Computed values

a single tin adatom at a close-packed step of Mo(110) was studied in RPBE, where its energy change on moving from the terrace to the foot of the step equals -0.591 eV.
Within HSE06 ΔSCF on r2SCAN+rVV10 geometries, a surface O atom (bonded to 2 H and Zn; donating an H bond to Cl, donating an H bond to O; 0.7 Å above the adsorbate-free surface's top heavy atom) beside reacted SiHCl3 (split into Cl2HSi (on O) and Cl (on Zn)) on hydroxylated (0001) surface of wurtzite ZnO with 5.6 bridging OH groups per nm² (coverage 0.92 per nm²) (remark: its lab check passed, but had no case like this; the slab has an unscreened polarization field; the slab's own field lowers the top's lines by roughly 0.2 eV against the substrate's; other products may be lower) is found to have a BE(O 1s) relative to E<sub>vac</sub> of the surface prior to adsorption (single-line experimental calibration) of 536.31 eV and an O 1s chemical shift referenced to the substrate's own O 1s line of 3.20 eV.
Nb on Sb's site in stibnite Sb2S3 (space group Pnma) (on the 4c site with 5 S neighbours at a mean 2.70 Å) was studied in DFT-HSE06 (remark: a further charge may be stable), where its most positive stable charge equals 2 e.
An O atom (bonded to 1 Ga and 3 Zn; 2.72 Å from the defect) at an O vacancy holding one H (charge -1; as H on metal; the missing O was bonded to 1 Ga and 3 Zn; nearest metals Zn at 1.6 Å, Zn at 2.2 Å, Zn at 2.2 Å, Ga at 2.3 Å and Zn at 3.3 Å) in amorphous Ga-Zn oxide (Ga:Zn = 1:5) was studied in HSE06 on r2SCAN geometries (remark: such values missed their lab check; a learned potential made the glass; it may ionize in a larger cell; metals trap two of the electrons, and in HSE06 such forms are almost never as stable as charge +1; the sign means little, as η is near 1), where its ¹⁷O quadrupolar coupling constant C_Q equals -3.25 MHz.
a lone Rh adatom on stepped Pd(111) at the B step (triangular microfacet) was studied in transition-state theory on r2SCAN+rVV10 with PBEsol's prefactor (remark: this method missed its lab check on barriers; the adatom is metastable, as it's lower once it enters or rearranges the surface; the slab's magnetism may be an artefact; the prefactor is assumed, and may be tenfold off; only a scale, as the barrier is under 3 kT), where its exchange rate per path for step descent at 100 °C equals 1.5e+11 s⁻¹, its exchange rate per path for step descent at 250 °C equals 3.3e+11 s⁻¹ and its exchange rate per path for step descent at 400 °C equals 5e+11 s⁻¹.
Si on Ga's site next to a vacancy of Ga in zinc-blende GaAs (space group F-43m) (charge 0, spin 1, about C1 symmetry, nucleus: As with 3 Ga at 2.43 to 2.46 Å, 3.66 Å from the atom with the most spin) was studied in DFT-HSE06 (remark: the ground state is unsure; rough, as it's sensitive to the k-mesh; the isotropic part lacks core polarization; in a test radical the isotropic part was over 25% off the all-electron value), where its principal HFCC A(⁷⁵As), smallest in magnitude equals 134 MHz, its ⁷⁵As hyperfine principal component A<sub>2</sub> (ordered by magnitude) equals 136 MHz and its largest-magnitude principal value of the ⁷⁵As hyperfine tensor equals 177 MHz.
An O atom (bonded to 1 In, 1 Ga and 2 Zn at 1.80 to 2.16 Å) in amorphous InGaZnO4 (cooled at 3 K/ps) (defect-free, quenched sample 6) was studied in r2SCAN with semicore states (remark: such values missed their lab check; a learned potential made the glass), where its ¹⁷O quadrupolar coupling constant C_Q equals -2.29 MHz.
Within DFT-PBEsol, a lone Ni adatom on stepped Zr(0001) at the B step (triangular microfacet) (remark: the adatom is metastable, as it's lower once it enters or rearranges the surface) is found to have an energy change on moving from the terrace to the foot of the step of -0.446 eV.
Within DFT-r2SCAN, Re<sub>Al</sub> in wurtzite AlN (net spin 5 μB at charge -1 and 4 μB at charge -2, in a metastable form at charge -2) (remark: such values missed their lab check) is found to have a full width at half maximum of the emission band at 0 K for hole capture at charge -2 of 0.44 eV.
The recoil ejection of TiO from the surface of TiN(100) with each replaced N exchanged for 2 O, 5.6 per nm², starting from the bare surface (kick along the outward normal to the group TiO as a whole with ligands that it shared with its neighbours, which has 1 Ti-N, 3 Ti-O and 1 O-Ti bonds to the surface and whose Ti is outermost, 0.71 nm² cell at 0 K, one trajectory after a recoil of 13.4 eV) was studied in r2SCAN molecular dynamics, where its highest force resisting detachment of TiO from the surface equals 5.60 eV/Å, its increase in TiO height at maximum force F<sub>max</sub> equals 0.610 Å, its angle of departure from the surface normal as the recoiling TiO comes clear equals 31 °, its lateral kinetic energy of TiO as it clears the surface equals 0.12 eV, its rotational and vibrational kinetic energy of TiO on leaving the surface equals 1.01 eV and its slab KE as the TiO fragment clears the surface equals 1.25 eV.
Within DD-PBE0 on HSE06 geometries, the O<sub>i</sub>–Si<sub>Hf</sub> complex in HfZrO<sub>4</sub> (space group #7) (polar orthorhombic phase, Hf and Zr in alternate (001) planes, charge +1, spin 1/2, about C1 symmetry, nucleus: O with 2 Zr at 2.11 to 2.29 Å and 2 Hf at 2.16 to 2.27 Å, 3.51 Å from the atom with the most spin) (remark: this charge is never the stable one) is found to have a ¹⁷O Fermi contact term of -6.96 MHz, a ¹⁷O dipolar hyperfine coupling T (A∥ = a<sub>iso</sub> + 2T) of -4.80 MHz, an eQV_zz/h at the ¹⁷O nucleus of -1.44 MHz and a net spin within the atom's Voronoi cell of 0.027 electrons.
the product complex of the vapor-phase ligand redistribution GaHF<sub>2</sub> + SiH<sub>4</sub> → GaH<sub>2</sub>F + SiH<sub>3</sub>F (singlet) was studied in PW6B95-D3(BJ)//ωB97X-D3(BJ) (remark: not checked against measurements), where its H(298 K) − ΣH(free reactants, 298 K) equals -73.1 kJ/mol.
Te<sub>O</sub> in monoclinic HfO<sub>2</sub> (charge +1, spin 1/2, on the O site with 3 Hf at a mean 2.08 Å, about C1 symmetry, nucleus: O with 3 Hf at 2.04 to 2.29 Å, 2.63 Å from the atom with the most spin) was studied in DFT-HSE06 (remark: this charge is never the stable one), where its ¹⁷O Fermi contact term equals -24.1 MHz, its ¹⁷O dipolar hyperfine coupling T (A∥ = a<sub>iso</sub> + 2T) equals -16.6 MHz, its eQV_zz/h at the ¹⁷O nucleus equals -0.63 MHz, its electric field gradient asymmetry parameter equals 0.63, its net spin within the atom's Voronoi cell equals 0.103 electrons and its spin-up minus spin-down s occupation in the atom's PAW sphere equals 0.003 electrons.
Within DFT-r2SCAN, an O atom (bonded to 2 In and 2 Zn; 3.61 Å from the defect) at an O vacancy (charge 0; the missing O was bonded to 2 In and 2 Zn; nearest metals In at 1.7 Å, Zn at 1.7 Å, In at 2.4 Å, Zn at 2.7 Å and Zn at 3.1 Å) in amorphous In-Ga-Zn-O (In:Ga:Zn = 5:1:6) (remark: such values missed their lab check; a learned potential made the glass) is found to have a ¹⁷O quadrupolar coupling constant C_Q of 1.87 MHz and a quadrupolar asymmetry parameter η<sub>Q</sub> of 0.64.
Within rev-vdW-DF2, an ordered monolayer of the thiol C11H22S (R-SH → RS* + ½ H2, R = undec-10-enyl) on pristine Ag(111) (3.97 molecules per nm², 2 per cell) (remark: not checked against measurements) is found to have a work function of the surface without the monolayer of 4.80 eV.
Within rev-vdW-DF2, the band of the symmetric Si-C stretch of CH3 bonded to Si (one mode per cell) at the reacting site after the step SiMe3(NMe2) → SiMe3* + NMe2* on bare hexagonal La<sub>2</sub>O<sub>3</sub>(0001) (1.2 nm² cell) (remark: the product may have lower forms) is found to have a mean bond length ⟨r⟩ of the stretching bonds of 1.882 Å.
the reaction SiHF* → SiF* + H* on Si-terminated ZrSi2(021) (axes c < a < b) was studied in harmonic transition-state theory on rev-vdW-DF2 (remark: this method missed its lab check on barriers; the barrier may be too low, as DFT didn't follow the whole path), where its log10 k<sub>fwd</sub> (s⁻¹) at 200 °C equals 11.9, its log10 k<sub>fwd</sub> (s⁻¹) at 300 °C equals 12.1, its log10 k<sub>fwd</sub> (s⁻¹) at 400 °C equals 12.2 and its log10 of the reverse rate coefficient in s⁻¹ per surface site at 300 °C, for unit coverages of the reacting species equals 6.5.
Within HISS, Re<sub>Ga</sub> in zinc-blende GaP (space group #216) (net spin 1 μB at charge +1 and 0 μB at charge 0) (remark: this method missed its lab check) is found to have a (+/0) CTL above the VBM of 0.53 eV and a (+/0) CTL below the CBM of 2.01 eV.
Within DFT-HSE06, the Si<sub>Ga</sub>–Cd<sub>Ga</sub> complex in wurtzite GaN (in its lowest form at each charge) (remark: not checked against measurements) is found to have an algebraically smallest eigenvalue of P<sub>ij</sub>, the elastic dipole tensor, in the 0 charge state (positive if the crystal expands) of 2.4 eV, an intermediate eigenvalue of the elastic dipole tensor in charge state 0 (positive for lattice expansion) of 2.8 eV and a largest principal value of the elastic dipole tensor in charge state 0 (positive for lattice expansion) of 4.9 eV.
amorphous Y<sub>2</sub>Si<sub>2</sub>O<sub>7</sub> with one added Mo atom (Fermi level at mid-gap) was studied in HSE06 on r2SCAN geometries (remark: not checked against measurements; a learned potential made the glass), where its most stable charge state equals 3 e.
Within rev-vdW-DF2, adsorbed Al(C<sub>2</sub>H<sub>5</sub>)F on Al/Ru-terminated RuAl(110) (remark: this method missed its lab check) is found to have a ΔE<sub>f</sub> [Al(s), CH<sub>4</sub>(g), HF(g), H<sub>2</sub>(g) reference] of -1.64 eV.
Within LAK on r2SCAN geometries, an O atom (bonded to 1 Ga and 2 Zn; to 1 Ga and 3 Zn without the defect; 3.33 Å from the defect) at interstitial H (charge -1; as a hydroxyl; nearest metals Zn at 2.5 Å, Ga at 2.6 Å, Ga at 2.6 Å, Zn at 2.7 Å and Zn at 2.9 Å) in amorphous Ga-Zn oxide (Ga:Zn = 1:1) (remark: such values missed their lab check; a learned potential made the glass; metals trap two of the electrons) is found to have a ¹⁷O quadrupolar coupling constant C_Q of 4.26 MHz.
Within optB86b-vdW, a bilayer of PtSSe (Se-Pt-S from the bottom) on GaS midway between AbbA BaC and AbbA CbA stacking (sites lettered from the bottom, anions in capitals, strained to a common lattice) (remark: not checked against measurements) is found to have an out-of-plane potential difference (top minus bottom, in vacuum) of -809.2 mV.
Mn<sub>i</sub> in diamond-cubic Ge (at the measured lattice, charge +1, spin 2, about C3v symmetry, nucleus: Ge with 4 Ge at 2.45 to 2.51 Å and 1 Mn at 2.86 Å, 2.86 Å from the atom with the most spin, mean of 3 alike) was studied in PBEsol on HSE06 geometries (remark: the isotropic part lacks core polarization), where its isotropic ⁷³Ge hyperfine constant equals -2.88 MHz and its ⁷³Ge axial hyperfine parameter b (defined by A∥ = a + 2b) equals -0.70 MHz.
An O atom (in C5H7O2; bonded to C, and to Ir of the surface; O-C 1.25 Å, O-surface Ir 2.14 Å) of the adsorbed product of the step Cu(acac)2 → Cu(acac)* + acac* on pristine Ir(111) (coverage 0.98 per nm²) was studied in RPBE ΔSCF on r2SCAN+rVV10 geometries (remark: its lab check passed, but had no case like this; the product may have lower forms), where its BE(O 1s) relative to the Fermi edge with single-line experimental calibration equals 531.24 eV.
TMSCl on clean NiO(100) (coverage 0.73 per nm², intact) was studied in r2SCAN+rVV10 (remark: no Hubbard U), where its E<sub>def</sub>(surface) equals 0.04 eV, its adsorbate preparation energy equals 0.06 eV, its interaction energy of adsorbate and substrate frozen in their adsorbed geometries equals -0.89 eV and its nonlocal vdW term of the adsorption energy equals -0.42 eV.
gaseous Ru(CO)3(CNMe) (name: tricarbonyl(methyl isocyanide)ruthenium) was studied in G0W0@ωB97X-D3(BJ)//ωB97X-D3(BJ) (remark: not checked against measurements), where its BE of occupied level 7 (levels counted from the highest, degeneracies grouped) equals 14.9 eV, its BE of occupied level 8 (levels counted from the highest, degeneracies grouped) equals 15.2 eV, its BE of occupied level 9 (levels counted from the highest, degeneracies grouped) equals 15.6 eV, its BE of occupied level 10 (levels counted from the highest, degeneracies grouped) equals 15.7 eV, its BE of occupied level 11 (levels counted from the highest, degeneracies grouped) equals 17.0 eV and its BE of occupied level 12 (levels counted from the highest, degeneracies grouped) equals 18.1 eV.
Within r2SCAN on HSE06 geometries, the F<sub>O</sub>–B<sub>Si</sub> complex in hafnon (HfSiO<sub>4</sub>) (charge -1, spin 1/2, about Cs symmetry, nucleus: Si with 4 O at 1.65 to 1.70 Å, 2.55 Å from the atom with the most spin) (remark: this charge is never the stable one) is found to have a net spin within the atom's Voronoi cell of 0.150 electrons.
The etch step (*O)2SiF2 + ClF3(g) → (*O)SiF3 + *OClF2 (ClF3 breaking the Si-O back bond) on amorphous SiO<sub>2</sub> surface with 4.1 fluorine atoms per square nanometer (at the Si that starts bonded to F at 1.56, F at 1.58, O at 1.60 and O at 1.61 Å, whose 1.61 Å bond breaks, 1.45 nm² cell) was studied in HSE06-D3(BJ)//r2SCAN+rVV10 (remark: r2SCAN+rVV10 missed its lab check on barriers; a lower path may exist; one patch of a glass that a learned potential made; one site of one small amorphous model; the surface is metastable, as it has a lower form), where its E<sub>act</sub> (adsorbed reactants → TS) equals 1.01 eV, its relative TS energy (separated reactants = 0) equals 0.64 eV, its backward barrier equals 0.74 eV and its overall energy barrier (largest rise from any state to a later one) equals 1.01 eV.
A vacancy of O next to a vacancy of O in ZrSiO4 (space group I41/amd) (charge -3, spin 1/2, about C1 symmetry, nucleus: O with 1 Si at 1.71 Å and 2 Zr at 2.12 to 2.20 Å, 3.9 Å from the atom with the most spin) was studied in DFT-HSE06, where its l = 1 component of the spin population in the atom's PAW sphere equals -0.004 electrons.
Ga<sub>2</sub>O<sub>3</sub> (space group #167) (corundum-type structure, in shear on (0001) along [1-100], other stresses relaxed) was studied in RPBE (remark: not checked against measurements), where its engineering shear strain at peak shear stress equals 17.5 %.
O interstitial near the amorphous ZrO<sub>2</sub>/amorphous Al<sub>2</sub>O<sub>3</sub> interface (5.3 Å into the amorphous ZrO2 from interface 1, bonded to 3 Zr at charge +2, bonded to 3 Zr at charge -2) was studied in TASK (remark: one site in one model; a metastable level in HSE06; not converged with the cell's size; its depth differs with its charge; the same calculation in HSE06 missed its lab check), where its E(-1/-2) − E<sub>V</sub>, with E<sub>V</sub> of amorphous ZrO<sub>2</sub> equals 1.16 eV.